{"formula": "ZrSe3 on MoSe2", "xc": "r²SCAN+rVV10 with HSE06 band edges", "remark": "this method failed a lab check: barrier for holes", "valence band discontinuity ΔE_v (positive if higher in the bottom layer) [eV]": 0.197}
{"formula": "PtSeTe/PtSTe van der Waals heterostructure", "xc": "r²SCAN+rVV10 with HSE06 band edges", "remark": "this method failed a lab check: barrier for holes", "valence band discontinuity ΔE_v (positive if higher in the bottom layer) [eV]": -0.149}
{"formula": "MgBr2 on WSe2", "xc": "r²SCAN+rVV10 with HSE06 band edges", "remark": "this method failed a lab check: barrier for holes", "valence band discontinuity ΔE_v (positive if higher in the bottom layer) [eV]": 2.83}
{"formula": "ZnPS3 on GaGeTe", "xc": "r²SCAN+rVV10 with HSE06 band edges", "remark": "this method failed a lab check: barrier for holes", "valence band discontinuity ΔE_v (positive if higher in the bottom layer) [eV]": 1.47}
{"formula": "CdBr2/PdS2 van der Waals heterostructure", "xc": "r²SCAN+rVV10 with HSE06 band edges", "remark": "this method failed a lab check: barrier for holes", "valence band discontinuity ΔE_v (positive if higher in the bottom layer) [eV]": 1.73}
{"formula": "YOBr/GeI2 van der Waals heterostructure", "xc": "r²SCAN+rVV10 with HSE06 band edges", "remark": "this method failed a lab check: barrier for holes", "valence band discontinuity ΔE_v (positive if higher in the bottom layer) [eV]": 1.79}
{"formula": "ZrNI/HfSeS van der Waals heterostructure", "xc": "r²SCAN+rVV10 with HSE06 band edges", "remark": "this method failed a lab check: barrier for holes", "valence band discontinuity ΔE_v (positive if higher in the bottom layer) [eV]": -0.760}
{"formula": "SnO/MgAl2S4 van der Waals heterostructure", "xc": "r²SCAN+rVV10 with HSE06 band edges", "remark": "this method failed a lab check: barrier for holes", "valence band discontinuity ΔE_v (positive if higher in the bottom layer) [eV]": 0.123}
{"formula": "YOI/GaGeTe van der Waals heterostructure", "xc": "r²SCAN+rVV10 with HSE06 band edges", "remark": "this method failed a lab check: barrier for holes", "valence band discontinuity ΔE_v (positive if higher in the bottom layer) [eV]": 1.58}
{"formula": "MoSe2 on HfSe2", "xc": "r²SCAN+rVV10 with HSE06 band edges", "remark": "this method failed a lab check: barrier for holes", "valence band discontinuity ΔE_v (positive if higher in the bottom layer) [eV]": -0.244}
{"formula": "SnS/ZrNI van der Waals heterostructure", "xc": "r²SCAN+rVV10 with HSE06 band edges", "remark": "this method failed a lab check: barrier for holes", "valence band discontinuity ΔE_v (positive if higher in the bottom layer) [eV]": -0.341}
{"formula": "PtSe2/MgPSe3 van der Waals heterostructure", "xc": "r²SCAN+rVV10 with HSE06 band edges", "remark": "this method failed a lab check: barrier for holes", "valence band discontinuity ΔE_v (positive if higher in the bottom layer) [eV]": -0.791}